β-potassium silyl was studied in AMSET without the carriers' screening of phonons (r2SCAN's bands fitted to HSE06's, with spin-orbit coupling), where its electron mobility at 600 K (AMSET) equals 4 cm²/Vs, its n-type PF_max at 600 K calculated with AMSET equals 4.3 μW/(cm K²), its S (AMSET, n_e = 10¹⁹ cm⁻³, T = 600 K) equals -407 μV/K, its peak dimensionless figure of merit for electron carriers at 600 K with an assumed phonon thermal conductivity κ_ph equals 0.19, its AMSET electron mobility along the second-best axis at 600 K equals 3 cm²/Vs and its Fröhlich scattering rate for electrons in the pristine material at 600 K equals 434.3 per ps.
ilmenite-type CuVO3 in R-3 was studied in AMSET without the carriers' screening of phonons (r2SCAN's bands fitted to HSE06's, with spin-orbit coupling), where its electron mobility at 600 K (AMSET) equals 2 cm²/Vs, its n-type PF_max at 600 K calculated with AMSET equals 10.2 μW/(cm K²), its S (AMSET, n_e = 10¹⁹ cm⁻³, T = 600 K) equals -597 μV/K, its peak dimensionless figure of merit for electron carriers at 600 K with an assumed phonon thermal conductivity κ_ph equals 0.53, its AMSET electron mobility along the second-best axis at 600 K equals 3 cm²/Vs and its Fröhlich scattering rate for electrons in the pristine material at 600 K equals 214.1 per ps.
Within AMSET without the carriers' screening of phonons (r2SCAN's bands fitted to HSE06's, with spin-orbit coupling), pyrite-type MgSe2 is found to have an electron mobility at 600 K (AMSET) of 13 cm²/Vs, an n-type PF_max at 600 K calculated with AMSET of 17.3 μW/(cm K²), a S (AMSET, n_e = 10¹⁹ cm⁻³, T = 600 K) of -487 μV/K, a peak dimensionless figure of merit for electron carriers at 600 K with an assumed phonon thermal conductivity κ_ph of 0.78, an AMSET electron mobility along the second-best axis at 600 K of 13 cm²/Vs and a Fröhlich scattering rate for electrons in the pristine material at 600 K of 164.2 per ps.
Sr5P8 in C2/m was studied in AMSET without the carriers' screening of phonons (r2SCAN's bands fitted to HSE06's, with spin-orbit coupling), where its electron mobility at 600 K (AMSET) equals 8 cm²/Vs, its n-type PF_max at 600 K calculated with AMSET equals 9.7 μW/(cm K²), its S (AMSET, n_e = 10¹⁹ cm⁻³, T = 600 K) equals -451 μV/K, its peak dimensionless figure of merit for electron carriers at 600 K with an assumed phonon thermal conductivity κ_ph equals 0.46, its AMSET electron mobility along the second-best axis at 600 K equals 9 cm²/Vs and its Fröhlich scattering rate for electrons in the pristine material at 600 K equals 296.2 per ps.
Within AMSET without the carriers' screening of phonons (r2SCAN's bands fitted to HSE06's, with spin-orbit coupling), MgSnAsP in Cc (temperature: 600, bands: hse06, carriers: electrons, doping: 19) is found to have an electron mobility at 600 K (AMSET) of 431 cm²/Vs, an AMSET electron mobility along the second-best axis at 600 K of 390 cm²/Vs, a POP share of the total electron scattering rate at 600 K (pure crystal) of 95 %, a Fröhlich scattering rate for electrons in the pristine material at 600 K of 24.3 per ps, a μ_e (n = 10¹⁹ cm⁻³, 600 K, AMSET) of 214 cm²/Vs and a σ (AMSET, n_e = 10¹⁹ cm⁻³, T = 600 K) of 343 S/cm.
cubic trihafnium tetranitride was studied in AMSET without the carriers' screening of phonons (r2SCAN's bands fitted to HSE06's, with spin-orbit coupling), where its electron mobility at 600 K (AMSET) equals 46 cm²/Vs, its n-type PF_max at 600 K calculated with AMSET equals 9.3 μW/(cm K²), its S (AMSET, n_e = 10¹⁹ cm⁻³, T = 600 K) equals -281 μV/K, its peak dimensionless figure of merit for electron carriers at 600 K with an assumed phonon thermal conductivity κ_ph equals 0.35, its AMSET electron mobility along the second-best axis at 600 K equals 46 cm²/Vs and its Fröhlich scattering rate for electrons in the pristine material at 600 K equals 89.9 per ps.
ε-InSe in P-6m2 was studied in AMSET without the carriers' screening of phonons (r2SCAN's bands fitted to HSE06's, with spin-orbit coupling), where its electron mobility at 600 K (AMSET) equals 213 cm²/Vs, its n-type PF_max at 600 K calculated with AMSET equals 5.3 μW/(cm K²), its S (AMSET, n_e = 10¹⁹ cm⁻³, T = 600 K) equals -150 μV/K, its peak dimensionless figure of merit for electron carriers at 600 K with an assumed phonon thermal conductivity κ_ph equals 0.26, its AMSET electron mobility along the second-best axis at 600 K equals 193 cm²/Vs and its Fröhlich scattering rate for electrons in the pristine material at 600 K equals 55.2 per ps.
Ag2AlBSe4 in I-4 was studied in AMSET without the carriers' screening of phonons (r2SCAN's bands fitted to HSE06's, with spin-orbit coupling), where its electron mobility at 600 K (AMSET) equals 117 cm²/Vs, its S (AMSET, n_e = 10¹⁹ cm⁻³, T = 600 K) equals -177 μV/K, its AMSET electron mobility along the second-best axis at 600 K equals 110 cm²/Vs, its Fröhlich scattering rate for electrons in the pristine material at 600 K equals 66.0 per ps, its POP share of the total electron scattering rate at 600 K (pure crystal) equals 81 % and its σ (AMSET, n_e = 10¹⁹ cm⁻³, T = 600 K) equals 146 S/cm.
Within AMSET without the carriers' screening of phonons (r2SCAN's bands fitted to HSE06's, with spin-orbit coupling), SnGeO4 in Cmmm is found to have an electron mobility at 600 K (AMSET) of 50 cm²/Vs, an n-type PF_max at 600 K calculated with AMSET of 2.1 μW/(cm K²), a S (AMSET, n_e = 10¹⁹ cm⁻³, T = 600 K) of -180 μV/K, a peak dimensionless figure of merit for electron carriers at 600 K with an assumed phonon thermal conductivity κ_ph of 0.11, an AMSET electron mobility along the second-best axis at 600 K of 50 cm²/Vs and a Fröhlich scattering rate for electrons in the pristine material at 600 K of 133.7 per ps.
InSe2 in P21/c was studied in AMSET without the carriers' screening of phonons (r2SCAN's bands fitted to HSE06's, with spin-orbit coupling), where its electron mobility at 600 K (AMSET) equals 82 cm²/Vs, its n-type PF_max at 600 K calculated with AMSET equals 8.5 μW/(cm K²), its S (AMSET, n_e = 10¹⁹ cm⁻³, T = 600 K) equals -227 μV/K, its peak dimensionless figure of merit for electron carriers at 600 K with an assumed phonon thermal conductivity κ_ph equals 0.30, its AMSET electron mobility along the second-best axis at 600 K equals 92 cm²/Vs and its Fröhlich scattering rate for electrons in the pristine material at 600 K equals 81.1 per ps.
K8As2Te in R-3m (temperature: 600, bands: hse06, carriers: electrons, doping: 19) was studied in AMSET without the carriers' screening of phonons (r2SCAN's bands fitted to HSE06's, with spin-orbit coupling), where its electron mobility at 600 K (AMSET) equals 28 cm²/Vs, its AMSET electron mobility along the second-best axis at 600 K equals 28 cm²/Vs, its POP share of the total electron scattering rate at 600 K (pure crystal) equals 100 %, its Fröhlich scattering rate for electrons in the pristine material at 600 K equals 251.0 per ps, its μ_e (n = 10¹⁹ cm⁻³, 600 K, AMSET) equals 26 cm²/Vs and its σ (AMSET, n_e = 10¹⁹ cm⁻³, T = 600 K) equals 41 S/cm.
cubic antiperovskite Ca3BiN (temperature: 600, bands: hse06, carriers: electrons, doping: 19) was studied in AMSET without the carriers' screening of phonons (r2SCAN's bands fitted to HSE06's, with spin-orbit coupling), where its electron mobility at 600 K (AMSET) equals 40 cm²/Vs, its AMSET electron mobility along the second-best axis at 600 K equals 40 cm²/Vs, its POP share of the total electron scattering rate at 600 K (pure crystal) equals 98 %, its Fröhlich scattering rate for electrons in the pristine material at 600 K equals 131.0 per ps, its μ_e (n = 10¹⁹ cm⁻³, 600 K, AMSET) equals 35 cm²/Vs and its σ (AMSET, n_e = 10¹⁹ cm⁻³, T = 600 K) equals 56 S/cm.
Within AMSET without the carriers' screening of phonons (r2SCAN's bands fitted to HSE06's, with spin-orbit coupling), tetragonal silver indium disulfide (temperature: 600, bands: hse06, carriers: electrons, doping: 19) is found to have an electron mobility at 600 K (AMSET) of 115 cm²/Vs, an AMSET electron mobility along the second-best axis at 600 K of 110 cm²/Vs, a POP share of the total electron scattering rate at 600 K (pure crystal) of 93 %, a Fröhlich scattering rate for electrons in the pristine material at 600 K of 74.2 per ps, a μ_e (n = 10¹⁹ cm⁻³, 600 K, AMSET) of 86 cm²/Vs and a σ (AMSET, n_e = 10¹⁹ cm⁻³, T = 600 K) of 137 S/cm.
SrIn2As2 in P2/m was studied in AMSET without the carriers' screening of phonons (r2SCAN's bands fitted to HSE06's, with spin-orbit coupling), where its electron mobility at 600 K (AMSET) equals 215 cm²/Vs, its n-type PF_max at 600 K calculated with AMSET equals 6.4 μW/(cm K²), its S (AMSET, n_e = 10¹⁹ cm⁻³, T = 600 K) equals -158 μV/K, its peak dimensionless figure of merit for electron carriers at 600 K with an assumed phonon thermal conductivity κ_ph equals 0.30, its AMSET electron mobility along the second-best axis at 600 K equals 256 cm²/Vs and its Fröhlich scattering rate for electrons in the pristine material at 600 K equals 52.9 per ps.
Within AMSET without the carriers' screening of phonons (r2SCAN's bands fitted to HSE06's, with spin-orbit coupling), Tl2Cu2SnS4 in Ibam is found to have an electron mobility at 600 K (AMSET) of 12 cm²/Vs, an n-type PF_max at 600 K calculated with AMSET of 2.4 μW/(cm K²), a S (AMSET, n_e = 10¹⁹ cm⁻³, T = 600 K) of -284 μV/K, a peak dimensionless figure of merit for electron carriers at 600 K with an assumed phonon thermal conductivity κ_ph of 0.13, an AMSET electron mobility along the second-best axis at 600 K of 11 cm²/Vs and a Fröhlich scattering rate for electrons in the pristine material at 600 K of 355.7 per ps.
Within AMSET without the carriers' screening of phonons (r2SCAN's bands fitted to HSE06's, with spin-orbit coupling), Mg2GaPN4 in Pc (temperature: 600, bands: hse06, carriers: electrons, doping: 19) is found to have an electron mobility at 600 K (AMSET) of 54 cm²/Vs, an AMSET electron mobility along the second-best axis at 600 K of 55 cm²/Vs, a POP share of the total electron scattering rate at 600 K (pure crystal) of 88 %, a Fröhlich scattering rate for electrons in the pristine material at 600 K of 78.8 per ps, a μ_e (n = 10¹⁹ cm⁻³, 600 K, AMSET) of 34 cm²/Vs and a σ (AMSET, n_e = 10¹⁹ cm⁻³, T = 600 K) of 55 S/cm.
Within AMSET without the carriers' screening of phonons (r2SCAN's bands fitted to HSE06's, with spin-orbit coupling), stannite CuZn2InSe4 is found to have an electron mobility at 600 K (AMSET) of 246 cm²/Vs, an n-type PF_max at 600 K calculated with AMSET of 5.7 μW/(cm K²), a S (AMSET, n_e = 10¹⁹ cm⁻³, T = 600 K) of -145 μV/K, a peak dimensionless figure of merit for electron carriers at 600 K with an assumed phonon thermal conductivity κ_ph of 0.28, an AMSET electron mobility along the second-best axis at 600 K of 248 cm²/Vs and a Fröhlich scattering rate for electrons in the pristine material at 600 K of 49.7 per ps.
BiScTe3 in P2/m (temperature: 600, bands: hse06, carriers: electrons, doping: 19) was studied in AMSET without the carriers' screening of phonons (r2SCAN's bands fitted to HSE06's, with spin-orbit coupling), where its electron mobility at 600 K (AMSET) equals 37 cm²/Vs, its AMSET electron mobility along the second-best axis at 600 K equals 27 cm²/Vs, its POP share of the total electron scattering rate at 600 K (pure crystal) equals 99 %, its Fröhlich scattering rate for electrons in the pristine material at 600 K equals 104.7 per ps, its μ_e (n = 10¹⁹ cm⁻³, 600 K, AMSET) equals 33 cm²/Vs and its σ (AMSET, n_e = 10¹⁹ cm⁻³, T = 600 K) equals 53 S/cm.
Ag2InAlSe4 in I-4 was studied in AMSET without the carriers' screening of phonons (r2SCAN's bands fitted to HSE06's, with spin-orbit coupling), where its electron mobility at 600 K (AMSET) equals 148 cm²/Vs, its n-type PF_max at 600 K calculated with AMSET equals 4.7 μW/(cm K²), its S (AMSET, n_e = 10¹⁹ cm⁻³, T = 600 K) equals -163 μV/K, its peak dimensionless figure of merit for electron carriers at 600 K with an assumed phonon thermal conductivity κ_ph equals 0.23, its AMSET electron mobility along the second-best axis at 600 K equals 144 cm²/Vs and its Fröhlich scattering rate for electrons in the pristine material at 600 K equals 67.2 per ps.
Within AMSET without the carriers' screening of phonons (r2SCAN's bands fitted to HSE06's, with spin-orbit coupling), scheelite strontium tungsten oxide is found to have an electron mobility at 600 K (AMSET) of 0.0 cm²/Vs, an n-type PF_max at 600 K calculated with AMSET of 1.6 μW/(cm K²), a S (AMSET, n_e = 10¹⁹ cm⁻³, T = 600 K) of -545 μV/K, a peak dimensionless figure of merit for electron carriers at 600 K with an assumed phonon thermal conductivity κ_ph of 0.09, an AMSET electron mobility along the second-best axis at 600 K of 1 cm²/Vs and a Fröhlich scattering rate for electrons in the pristine material at 600 K of 760.2 per ps.
Rb2CuTaTe4 in Fddd was studied in AMSET without the carriers' screening of phonons (r2SCAN's bands fitted to HSE06's, with spin-orbit coupling), where its electron mobility at 600 K (AMSET) equals 2 cm²/Vs, its n-type PF_max at 600 K calculated with AMSET equals 2.3 μW/(cm K²), its S (AMSET, n_e = 10¹⁹ cm⁻³, T = 600 K) equals -469 μV/K, its peak dimensionless figure of merit for electron carriers at 600 K with an assumed phonon thermal conductivity κ_ph equals 0.13, its AMSET electron mobility along the second-best axis at 600 K equals 1 cm²/Vs and its Fröhlich scattering rate for electrons in the pristine material at 600 K equals 507.5 per ps.
Within AMSET without the carriers' screening of phonons (r2SCAN's bands fitted to HSE06's, with spin-orbit coupling), half-Heusler hafnium nickel stannide is found to have an electron mobility at 600 K (AMSET) of 134 cm²/Vs, an n-type PF_max at 600 K calculated with AMSET of 86.9 μW/(cm K²), a S (AMSET, n_e = 10¹⁹ cm⁻³, T = 600 K) of -399 μV/K, a peak dimensionless figure of merit for electron carriers at 600 K with an assumed phonon thermal conductivity κ_ph of 1.90, an AMSET electron mobility along the second-best axis at 600 K of 134 cm²/Vs and a Fröhlich scattering rate for electrons in the pristine material at 600 K of 30.8 per ps.
Ag2MgSiSe4 in I-4 (temperature: 600, bands: hse06, carriers: electrons, doping: 19) was studied in AMSET without the carriers' screening of phonons (r2SCAN's bands fitted to HSE06's, with spin-orbit coupling), where its electron mobility at 600 K (AMSET) equals 93 cm²/Vs, its AMSET electron mobility along the second-best axis at 600 K equals 91 cm²/Vs, its POP share of the total electron scattering rate at 600 K (pure crystal) equals 93 %, its Fröhlich scattering rate for electrons in the pristine material at 600 K equals 89.2 per ps, its μ_e (n = 10¹⁹ cm⁻³, 600 K, AMSET) equals 73 cm²/Vs and its σ (AMSET, n_e = 10¹⁹ cm⁻³, T = 600 K) equals 117 S/cm.
Within AMSET without the carriers' screening of phonons (r2SCAN's bands fitted to HSE06's, with spin-orbit coupling), CaAl2P2 in P6_3/mmc is found to have an electron mobility at 600 K (AMSET) of 56 cm²/Vs, an n-type PF_max at 600 K calculated with AMSET of 38.2 μW/(cm K²), a S (AMSET, n_e = 10¹⁹ cm⁻³, T = 600 K) of -419 μV/K, a peak dimensionless figure of merit for electron carriers at 600 K with an assumed phonon thermal conductivity κ_ph of 1.13, an AMSET electron mobility along the second-best axis at 600 K of 81 cm²/Vs and a Fröhlich scattering rate for electrons in the pristine material at 600 K of 75.6 per ps.
BiSb3Te6 in R3m was studied in AMSET without the carriers' screening of phonons (r2SCAN's bands fitted to HSE06's, with spin-orbit coupling), where its electron mobility at 600 K (AMSET) equals 110 cm²/Vs, its n-type PF_max at 600 K calculated with AMSET equals 20.8 μW/(cm K²), its S (AMSET, n_e = 10¹⁹ cm⁻³, T = 600 K) equals -33 μV/K, its peak dimensionless figure of merit for electron carriers at 600 K with an assumed phonon thermal conductivity κ_ph equals 0.42, its AMSET electron mobility along the second-best axis at 600 K equals 127 cm²/Vs and its Fröhlich scattering rate for electrons in the pristine material at 600 K equals 66.7 per ps.
Cu2CdSiSeS3 in Pmn2_1 (temperature: 600, bands: hse06, carriers: electrons, doping: 19) was studied in AMSET without the carriers' screening of phonons (r2SCAN's bands fitted to HSE06's, with spin-orbit coupling), where its electron mobility at 600 K (AMSET) equals 92 cm²/Vs, its AMSET electron mobility along the second-best axis at 600 K equals 94 cm²/Vs, its POP share of the total electron scattering rate at 600 K (pure crystal) equals 93 %, its Fröhlich scattering rate for electrons in the pristine material at 600 K equals 73.5 per ps, its μ_e (n = 10¹⁹ cm⁻³, 600 K, AMSET) equals 70 cm²/Vs and its σ (AMSET, n_e = 10¹⁹ cm⁻³, T = 600 K) equals 112 S/cm.
Cs3NaS2 in Ibam was studied in AMSET without the carriers' screening of phonons (r2SCAN's bands fitted to HSE06's, with spin-orbit coupling), where its electron mobility at 600 K (AMSET) equals 10 cm²/Vs, its n-type PF_max at 600 K calculated with AMSET equals 1.4 μW/(cm K²), its S (AMSET, n_e = 10¹⁹ cm⁻³, T = 600 K) equals -255 μV/K, its peak dimensionless figure of merit for electron carriers at 600 K with an assumed phonon thermal conductivity κ_ph equals 0.08, its AMSET electron mobility along the second-best axis at 600 K equals 10 cm²/Vs and its Fröhlich scattering rate for electrons in the pristine material at 600 K equals 452.4 per ps.
Within AMSET without the carriers' screening of phonons (r2SCAN's bands fitted to HSE06's, with spin-orbit coupling), ZnAl2GeN4 in I-42m is found to have an electron mobility at 600 K (AMSET) of 106 cm²/Vs, an n-type PF_max at 600 K calculated with AMSET of 3.9 μW/(cm K²), a S (AMSET, n_e = 10¹⁹ cm⁻³, T = 600 K) of -200 μV/K, a peak dimensionless figure of merit for electron carriers at 600 K with an assumed phonon thermal conductivity κ_ph of 0.20, an AMSET electron mobility along the second-best axis at 600 K of 116 cm²/Vs and a Fröhlich scattering rate for electrons in the pristine material at 600 K of 49.9 per ps.
Within AMSET without the carriers' screening of phonons (r2SCAN's bands fitted to HSE06's, with spin-orbit coupling), Sr2ZnS3 in Pnma is found to have an electron mobility at 600 K (AMSET) of 12 cm²/Vs, an n-type PF_max at 600 K calculated with AMSET of 2.7 μW/(cm K²), a S (AMSET, n_e = 10¹⁹ cm⁻³, T = 600 K) of -294 μV/K, a peak dimensionless figure of merit for electron carriers at 600 K with an assumed phonon thermal conductivity κ_ph of 0.14, an AMSET electron mobility along the second-best axis at 600 K of 10 cm²/Vs and a Fröhlich scattering rate for electrons in the pristine material at 600 K of 306.5 per ps.
trisodium phosphide in P6_3/mmc was studied in AMSET without the carriers' screening of phonons (r2SCAN's bands fitted to HSE06's, with spin-orbit coupling), where its electron mobility at 600 K (AMSET) equals 83 cm²/Vs, its n-type PF_max at 600 K calculated with AMSET equals 3.0 μW/(cm K²), its S (AMSET, n_e = 10¹⁹ cm⁻³, T = 600 K) equals -164 μV/K, its peak dimensionless figure of merit for electron carriers at 600 K with an assumed phonon thermal conductivity κ_ph equals 0.16, its AMSET electron mobility along the second-best axis at 600 K equals 78 cm²/Vs and its Fröhlich scattering rate for electrons in the pristine material at 600 K equals 121.0 per ps.
Within AMSET without the carriers' screening of phonons (r2SCAN's bands fitted to HSE06's, with spin-orbit coupling), Cs2AgBiCl6 double perovskite in Fm-3m is found to have an electron mobility at 600 K (AMSET) of 2 cm²/Vs, an n-type PF_max at 600 K calculated with AMSET of 2.1 μW/(cm K²), a S (AMSET, n_e = 10¹⁹ cm⁻³, T = 600 K) of -440 μV/K, a peak dimensionless figure of merit for electron carriers at 600 K with an assumed phonon thermal conductivity κ_ph of 0.12, an AMSET electron mobility along the second-best axis at 600 K of 2 cm²/Vs and a Fröhlich scattering rate for electrons in the pristine material at 600 K of 816.0 per ps.
wurtzite-stannite copper cadmium germanium sulfide was studied in AMSET without the carriers' screening of phonons (r2SCAN's bands fitted to HSE06's, with spin-orbit coupling), where its electron mobility at 600 K (AMSET) equals 141 cm²/Vs, its n-type PF_max at 600 K calculated with AMSET equals 6.1 μW/(cm K²), its S (AMSET, n_e = 10¹⁹ cm⁻³, T = 600 K) equals -190 μV/K, its peak dimensionless figure of merit for electron carriers at 600 K with an assumed phonon thermal conductivity κ_ph equals 0.30, its AMSET electron mobility along the second-best axis at 600 K equals 138 cm²/Vs and its Fröhlich scattering rate for electrons in the pristine material at 600 K equals 54.1 per ps.